{"formula": "cubic CrAl", "sg": "Fd-3m", "case": "neutral Cr-site vacancy, 32-atom cell", "xc": "HSE", "remark": "doubtful: the moment doesn't fit the electron count, so bands are partly filled on this k-mesh", "calculated energy separation between the highest filled and lowest empty states [eV]": 0.000, "M_tot per cell [μB]": 5, "largest single-site spin moment (m_max) [μB]": 3.499}
{"formula": "tetragonal InGa2AlSb4", "sg": "P-4m2", "case": "neutral Al-on-Sb antisite defect (next to 2 Ga and 2 In), 32-atom cell", "xc": "r²SCAN", "calculated energy separation between the highest filled and lowest empty states [eV]": 0.000}